PBEsol gives S_i diffusion in A-lanthanum oxide (path: the lowest for long-range travel within one plane, charge +2) (remark: not checked against measurements) a migration energy barrier of 1.25 eV.
r2SCAN molecular dynamics predicts that one impact of a neutral 25 eV Ar atom on β-Si3N4(0001) with 6.0 F and 6.0 NH per nm² (incident along the normal, on a line that passes 0.15 Å from H 0.7 Å above the top and 0.52 Å from N 0.2 Å below the top, slab at 0 K, depths below the host's highest atom, negative above it) (remark: one trajectory, not a mean) has a distance from the projectile to the nearest atom at 40.6 fs of 2.10 Å, a distance from the projectile to the nearest atom at 74 fs of 2.02 Å, a distance from the projectile to the nearest atom at 102.5 fs of 2.53 Å, a distance from the projectile to the nearest atom at 123.4 fs of 2.49 Å, a distance from the projectile to the nearest atom at 161 fs of 2.87 Å and a distance from the projectile to the nearest atom at 178.7 fs of 3.02 Å.